Simulation summary

Compound & Method & Remark & Result \\
\hline
Pbam Y4C5(010) on Fm-3m Na2O(110) & r²SCAN+rVV10 & this method failed a lab check: work of separation & work of separation (WoS) 1.55 J m-2 \\
Fm-3m Ag(100) on Fm-3m Al(100), fit 3 & r²SCAN+rVV10 & - & work of separation (WoS) 2.61 J m-2; minimum atom–atom distance between film and substrate 2.81 angstrom; contact potential difference Φ(Ag) − Φ(Al) -0.108 eV \\
tetragonal Mo2B(001)/cubic Ge(100) junction & r²SCAN+rVV10 & this method failed a lab check: work of separation & work of separation (WoS) 3.53 J m-2 \\
cubic AuZn(100)/hexagonal AlN(10-10) junction, lattice match 2 & r²SCAN+rVV10 & this method failed a lab check: work of separation & work of separation (WoS) 2.30 J m-2 \\
cubic CsF(100)/hexagonal YCuO2(11-22) junction & r²SCAN+rVV10 & - & work of separation (WoS) 0.823 J m-2; minimum atom–atom distance between film and substrate 2.23 angstrom; potential step due to the interface dipole -2.94 eV \\
cubic TiN(100)/cubic KCl(100) junction & r²SCAN+rVV10 & this method failed a lab check: work of separation & work of separation (WoS) 0.335 J m-2 \\
cubic SrS(100)/cubic CuI(100) junction & r²SCAN+rVV10 & - & work of separation (WoS) 0.637 J m-2; minimum atom–atom distance between film and substrate 2.19 angstrom; potential step due to the interface dipole -1.71 eV \\
cubic SrO(100)/rhombohedral Cs2O(0001) junction & r²SCAN+rVV10 & - & work of separation (WoS) 0.246 J m-2; minimum atom–atom distance between film and substrate 3.45 angstrom; potential step due to the interface dipole 0.0242 eV \\
monoclinic MoTe2(001)/fcc Cu(111) junction, lattice match 3 & r²SCAN+rVV10 & - & work of separation (WoS) 1.14 J m-2; minimum atom–atom distance between film and substrate 2.59 angstrom; contact potential difference Φ(MoTe2) − Φ(Cu) -0.319 eV \\
Pnma LaLuO3(001) on Pnma LaInO3(001), fit 2 & r²SCAN+rVV10 & - & work of separation (WoS) 2.94 J m-2; minimum atom–atom distance between film and substrate 2.16 angstrom; potential step due to the interface dipole -0.473 eV \\
cubic TmMg(110)/tetragonal ZnF2(110) junction & r²SCAN+rVV10 & this method failed a lab check: work of separation & work of separation (WoS) 3.00 J m-2 \\
Pnma MoO3(100) on P63/mmc MoTe2(0001) & r²SCAN+rVV10 & - & work of separation (WoS) 0.215 J m-2; minimum atom–atom distance between film and substrate 3.25 angstrom; potential step due to the interface dipole 1.23 eV \\
orthorhombic YAlO3(001)/cubic ZnS(110) junction & r²SCAN+rVV10 & - & work of separation (WoS) 1.44 J m-2; minimum atom–atom distance between film and substrate 1.97 angstrom; potential step due to the interface dipole -1.28 eV \\
tetragonal BaTiO3(100)/hexagonal WSe2(0001) junction & r²SCAN+rVV10 & - & work of separation (WoS) 0.519 J m-2; minimum atom–atom distance between film and substrate 2.96 angstrom \\
Fm-3m BaF2(110) on R-3m CuCrO2(1-102) & r²SCAN+rVV10 & - & work of separation (WoS) 0.936 J m-2; minimum atom–atom distance between film and substrate 1.96 angstrom; potential step due to the interface dipole -0.905 eV \\
tetragonal NbRu(110)/rhombohedral InF3(0001) junction & r²SCAN+rVV10 & this method failed a lab check: work of separation & work of separation (WoS) 1.87 J m-2 \\